Simulation summary

formula	case	theory	remark	log10 of the uptake rate on H-terminated SiGe over that on SiO2 (150 °C)	log10 of the uptake rate on H-terminated SiGe over that on SiO2 (250 °C)	log10 of the uptake rate on H-terminated SiGe over that on SiO2 (350 °C)
Si0.5Ge0.5(100)-(2×1), with one H on each dimer atom versus amorphous SiO2 with 4.1 OH per nm²	initial uptake of Mo(CO)6 with no inhibitor, precursor at 10 Pa	transition-state theory on HSE06-D3(BJ)//r²SCAN+rVV10 (no better than guessing on published processes)	r2SCAN+rVV10 missed its lab check on sticking probabilities; first steps on ideal surfaces, not a film's selectivity; one patch of a glass that a learned potential made; the slab has a lower form; this approach missed its lab check on selectivity	-4.7	-3.6	-2.8